At the rev-vdW-DF2 level, the neutral S vacancy (VS) (site 7 of 7) in Zn4Mg3S7 (space group Cm) (42-atom cell, μ_i = μ_i(pure element)) (remark: doubtful: it includes the strain energy of another functional's geometry) shows a formation energy of 3.84 eV.